DFT results

Ta2Ru3Co3 [Pmmm] ([010], [100] shear strain component = +6.75%) was studied in PET-OMat-S (machine-learned potential), where its E(ε) − E(0) equals 30.07 meV/atom and its stress in shear equals 10.60 GPa.
Ti2S3O [Amm2] (under uniaxial strain of +1.6% in the [010] direction, other dimensions fixed) was studied in DFT (LDA) (remark: doubtful: it includes the strain energy of another functional's geometry), where its E(ε) − E(0) equals 7.459 meV/atom.
Within DFT (LDA), SnGe7Si4 [P3m1] (+2% biaxial strain in the (0001) plane) is found to have an E(ε) − E(0) of 9.656 meV/atom and an average in-plane stress (σxx + σyy)/2 (tensile > 0) of 3.437 GPa.
scandium tantalate [Cmc2_1] (under uniaxial strain of +2.4% in the [100] direction, other dimensions fixed) was studied in DFT-PBE, where its E(ε) − E(0) equals 5.185 meV/atom and its uniaxial tensile stress (negative in compression) equals 5.794 GPa.